Cu$_2$VO$_4$ (I4$_1$/amd) was studied in r2SCAN+U, where its enthalpy of formation equals -1.53 eV atom⁻¹.
Within r2SCAN, Ta$_4$Ir$_5$Al (P2/m) is found to have an enthalpy of formation of -0.69 eV atom⁻¹.
Within r2SCAN, Cr$_4$GaB$_4$ (Immm) is found to have an enthalpy of formation of -0.35 eV atom⁻¹.
Zr$_7$SnO$_{16}$ (P$\bar{1}$) was studied in r2SCAN, where its enthalpy of formation equals -3.49 eV atom⁻¹.
YScS$_3$ (Fddd) was studied in r2SCAN, where its enthalpy of formation equals -2.27 eV atom⁻¹.
Within r2SCAN, beryllia (Pm$\bar{3}$n) is found to have an enthalpy of formation of -2.86 eV atom⁻¹. Measurements on BeO (bromellite, P63mc) find a formation enthalpy of -609.4 kJ/mol (298.15 K).
Within r2SCANh, Ca$_4$ZnO$_5$ (I4) is found to have an enthalpy of formation of -2.84 eV atom⁻¹.
CaAlSnN3 (Pmn21) was studied in HSE06, where its enthalpy of formation equals -0.75 eV atom⁻¹.
Ta4Pb (P4/nmm) was studied in r2SCAN, where its enthalpy of formation equals 0.12 eV atom⁻¹.
Within r2SCAN, Zr$_3$Ta$_8$C$_7$ (C2/m) is found to have an enthalpy of formation of -0.68 eV atom⁻¹.
Within r2SCAN, GdInO3 (P63cm) is found to have an enthalpy of formation of -2.79 eV atom⁻¹.
Within r2SCAN+rVV10, nickel(II) pyrovanadate (P2$_1$/c) is found to have an enthalpy of formation of -2.12 eV atom⁻¹.
Y2Mn3Te3O18 (R32) was studied in r2SCAN+rVV10, where its enthalpy of formation equals -2.00 eV atom⁻¹.
Sr$_2$PtO$_4$ (Pbca) was studied in r2SCAN, where its enthalpy of formation equals -2.11 eV atom⁻¹.
Within r2SCAN+rVV10, Rb2PtTe2 (Immm) is found to have an enthalpy of formation of -0.94 eV atom⁻¹.
Within r2SCAN+rVV10, LiMoIn26P26 (R3m) is found to have an enthalpy of formation of -0.28 eV atom⁻¹.
Sc$_4$Ti$_3$WN$_8$ (R$\bar{3}$m) was studied in r2SCAN, where its enthalpy of formation equals -1.86 eV atom⁻¹.
CuBeTe$_2$ (R3m) was studied in optB86b-vdW, where its enthalpy of formation equals -0.16 eV atom⁻¹.
AgGa15O16F16 (C2) (no spin) was studied in r2SCAN+rVV10, where its enthalpy of formation equals -2.35 eV atom⁻¹.
Within r2SCAN, TaW$_3$N$_6$ (P$\bar{3}$1m) is found to have an enthalpy of formation of -0.42 eV atom⁻¹.
Ca$_2$LaYGa$_2$O$_8$ (Pmc2$_1$) was studied in r2SCAN, where its enthalpy of formation equals -3.07 eV atom⁻¹.
Mg$_2$HfTi$_2$CN$_4$ (R3m) was studied in r2SCAN, where its enthalpy of formation equals -1.44 eV atom⁻¹.
TlGa$_{26}$SbAs$_{26}$ (F$\bar{4}$3m) was studied in r2SCANh, where its enthalpy of formation equals -0.45 eV atom⁻¹.
Within r2SCAN, Mg$_2$RhCuSb$_2$ (P$\bar{4}$m2) is found to have an enthalpy of formation of -0.47 eV atom⁻¹.